Computed values

hydroxylated α-cristobalite SiO<sub>2</sub>(101) (single silanols, 4.9 OH/nm²), surface O atom (bonded to H and Si, and to Hf of the adsorbate; level with the adsorbate-free surface's top heavy atom) beside reacted Hf(OEt)4 (turned into C8H21HfO4 (with H from the slab, on O)), coverage 0.61 per nm²; HSE06 ΔSCF on r²SCAN+rVV10 geometries (remark: its lab check passed, but had no case like this; other products may be lower); E<sub>B</sub>(O 1s) (adsorbate-free surface E<sub>vac</sub> = 0, calibrated to one experimental line): 538.90 eV; O 1s CLS relative to the substrate component: 0.95 eV